Computed values

| Formula | Symmetry | System | Theory | Remark | Principal ¹⁷⁷Hf hyperfine value (smallest in size) [MHz] | Principal ¹⁷⁷Hf hyperfine value (middle in size) [MHz] | Principal ¹⁷⁷Hf hyperfine value (largest in size) [MHz] |
|---|---|---|---|---|---|---|---|
| monoclinic HfO2 | P21/c | N on O's site next to Si on Hf's site, charge +2, spin 1/2, on the O site with 3 Hf at a mean 2.08 Å, about C1 symmetry, nucleus: Hf with 6 O at 2.04 to 2.24 Å and 1 N at 2.22 Å, 2.22 Å from the atom with the most spin | HSE06 | the isotropic part lacks core polarization | -9.73 | -10.1 | -11.8 |